Within hybrid DFT (HSE06), a substitutional Au impurity at the Mg site in magnesium monoxide (charge +2, spin 1/2, about D4h symmetry, nucleus: Mg with 6 O at 2.05 to 2.18 Å, 3.04 Å from the atom with the most spin, mean of 8 alike) is found to have a magnesium-25 quadrupole coupling constant eQV_zz/h of 2.66 MHz, an EFG asymmetry parameter η of 0.84 and a Voronoi spin population of the atom of -0.002 electrons.